{"formula": "thermal ALD of TiSi2 on Si-terminated C49-TiSi2(021) (axes a < c < b) from TiF4, then SiH2Cl2", "case": "doses: 10 Pa for 2 s then 100 Pa for 10 s, with 5 s purges", "xc": "a mean-field microkinetic model on rev-vdW-DF2 (worse than guessing on published processes)", "remark": "this model missed its lab check; some by-products' volatility is assumed; saturation is unsure, as dense layers rebuild the surface; no growth of TiSi2, with solid TiCl3 favoured; that may be false, as this functional puts deposition too far uphill", "net growth per cycle (GPC) of Si at 100 °C [atoms/nm²]": 0.012, "net growth per cycle (GPC) of Ti at 100 °C [atoms/nm²]": 0.0061, "net growth per cycle (GPC) of Si at 200 °C [atoms/nm²]": 0.17, "net growth per cycle (GPC) of Ti at 200 °C [atoms/nm²]": 0.088}
{"formula": "thermal ALD of Ti5Si3 on Si/Ti-terminated Ti5Si3(0001) from TiCpCl3, then SiH3CH3", "case": "doses: 10 Pa for 2 s then 100 Pa for 10 s, with 5 s purges", "xc": "a mean-field microkinetic model on RPBE//rev-vdW-DF2 (worse than guessing on published processes)", "remark": "this model missed its lab check; the model has no sink for the precursor's carbon, so any that stays limits growth; no growth of Ti5Si3, with solid SiC favoured; that may be false, as this functional puts deposition too far uphill", "net growth per cycle (GPC) of Si at 300 °C [atoms/nm²]": 0.00, "net growth per cycle (GPC) of Ti at 300 °C [atoms/nm²]": 0.00, "net growth per cycle (GPC) of Si at 400 °C [atoms/nm²]": 0.00, "net growth per cycle (GPC) of Ti at 400 °C [atoms/nm²]": 0.00}